First-principles data

| compound | symmetry | theory | remark | result |
|---|---|---|---|---|
| monoclinic In2SnBi2 | C2/m | DFT (PBEsol) | doubtful | formation energy from the elements 0.01 eV atom⁻¹ |
| trigonal PdO2 | P-3m1 | r2SCAN+D3(BJ) | - | effective mass of electrons 0.74 m0 |